Calculated properties

Q: What does r2SCAN+D3(BJ) give for TaNaLi2S4 [P-42m, no. 111] (+4.5% (001) biaxial strain)?
A: The volume is 33.1 Å³ per atom.

Q: What does DFT-PBEsol give for Ca3Mg2Cu2As4 [P-3m1]?
A: The volume is 20.9 Å³ per atom.

Task: estimate the DFT-r2SCAN result for Ga6SbAs5 [Cm].
Answer: hole mass (harmonic mean over directions) 0.116 m_e, highest zone-centre vibration of the computed cell 271.2 cm⁻¹ and energy of mixing from GaSb and GaAs in the R-3m structure 11.44 meV/atom

Q: What does DD-RSH-CAM give for CuScOS [P4/nmm, no. 129] (under an applied pressure of 5 GPa)?
A: The computed smallest direct gap is 3.360 eV.

Q: What does DFT-PBEsol give for MgZnSiS4 [Imma]?
A: The hole mass (harmonic mean over directions) is 0.588 m_e, the shear modulus (Hill average) is 38.20 GPa, the Young's modulus (Hill average) is 99.95 GPa, the highest zone-centre vibration of the computed cell is 463.4 cm⁻¹, the energy of mixing from Mg2SiS4 and Zn2SiS4 in the Fd-3m structure is 4.471 meV/atom and the Poisson's ratio (Hill average) is 0.308.

Q: What does optB88-vdW give for PtBa3O4 [I4/mmm, no. 139]?
A: The lowest optical phonon at the zone centre (negative if imaginary) is 34.71 cm⁻¹.

Q: What does DFT-r2SCAN give for AlB2As3 [I-4m2] (at 10 GPa)?
A: The volume is 15.3 Å³ per atom.

Q: What does DFT (LDA) give for SnZnP2 [P-4m2, no. 115] (under an applied pressure of 2 GPa)?
A: The volume is 21.1 Å³ per atom.

Task: estimate the GFN1-xTB (tight binding) result for SnSi6C [P3m1, no. 156].
Answer: density of states within about 0.2 eV of the Fermi level 0.392 states/eV per atom

Q: What does DFT-PBEsol give for BiLuO2S [P3m1, no. 156]?
A: The bulk modulus is 120 GPa.

Q: What does vdW-DF-C09 give for ScBa2O3F [P4/nmm, no. 129] (-2.4% [001] uniaxial strain)?
A: The computed band gap is 3.86 eV.

Q: What does DFT-r2SCAN give for SnSrC [P4/nmm, no. 129] (lattice fixed to that of SrSnN)?
A: The resistivity at 300 K is 32.4 μΩ cm.